crystal & space group & theory & evGW0 direct band gap [eV] \\
\hline
GaSnO3 & P-31m & evGW0 from r2SCAN & 3.67 \\